First-principles data

Pd at the fcc Cu Σ9 (221)[1-10] symmetric tilt GB (one segregated atom for every 0.77 nm² of boundary) was studied in r2SCAN (remark: not checked against measurements), where its solute segregation energy at the fracture surface, lowest-energy site of both surfaces, relative to a substitutional site in bulk Cu (negative means attraction to the surface) equals -0.14 eV.